* O9Si4Sr [C2]: PBEsol effective mass of electrons 0.51 m_0
* SrGeAs2O8 [C2/m]: AM05 effective mass of electrons 0.45 m_0
* Bi4O4S3 [Amm2]: LDA effective mass of electrons 0.39 m_0
* ordered Cd0.6Hg0.4S0.4Te0.6 [Imm2]: HLE17 effective mass of electrons 0.09 m_0
* CaO4Zn3 [R3m]: mBJ effective mass of electrons 0.41 m_0
* In2O6SnZn [R3]: LDA (VWN) effective mass of electrons 0.17 m_0
* ordered Mg0.25Hg0.75Se0.25Te0.5S0.25 [Pm]: HISS effective mass of electrons 0.07 m_0
* zirconium germanate [I41/amd]: LAK effective mass of electrons 0.68 m_0
* silver aluminum telluride [P-4m2]: PBEsol effective mass of electrons 0.09 m_0
* AlGa3In2P6 [P-4m2]: WC (remark: doubtful) effective mass of electrons 0.12 m_0
* CsNaS [P-6m2]: PBEsol effective mass of electrons 0.29 m_0
* ordered MgPb2Te0.5S0.5Se2 [C2/m]: LDA (remark: doubtful) effective mass of electrons 0.18 m_0
* Be2Mg3Se5 [R3m]: r2SCAN (remark: doubtful) effective mass of electrons 0.22 m_0
* AsBGaSb [Cc]: r2SCAN effective mass of electrons 0.26 m_0
* AgBaH6Ir [F-43m]: r2SCAN effective mass of electrons 0.66 m_0
* CdCl6K2Sr [Fm-3m]: r2SCAN effective mass of electrons 0.41 m_0
* ZnMoN2 [P63/mmc]: r2SCAN effective mass of electrons 0.53 m_0
* ordered Ba0.5Sr0.5C2 [P-1]: PBEsol effective mass of electrons 0.54 m_0
* Br3Cs2F6Rb [C2/m]: PBEsol+D3(BJ) effective mass of electrons 1.12 m_0
* Al3AsSb2 [Imm2]: MGGAC effective mass of electrons 0.37 m_0
* CaSnO2 [Pmmn]: r2SCAN+D3(BJ) effective mass of electrons 0.41 m_0
* ScVO4 [P2/c]: PBEsol effective mass of electrons 3.00 m_0
* ordered Mg0.4Cd0.4Hg0.2Te [R3m]: PBEsol effective mass of electrons 0.06 m_0
* H2I4KTl [I422]: HSE06 (remark: doubtful) effective mass of electrons 0.38 m_0